Calculated properties

At the r²SCAN+rVV10 level, Mo(CO)6 adsorbed on a full inhibitor layer of (dimethylamino)trimethylsilane (bound by SiMe3(NMe2) → SiC5H14N* + ½ H2; 2.0 per nm²), less one molecule per cell, on clean molybdenum (110) surface (1.54 nm² cell) (remark: the adsorbed molecule has taken so much charge that it has all but reacted) shows a minimum interatomic distance between C of the adsorbed molecule and Mo of the substrate surface of 2.13 Å, a h(Mo) of the precursor above the uppermost heavy atom of the unperturbed layer of -2.3 Å and a net Bader charge on the adsorbed molecule of -3.63 e.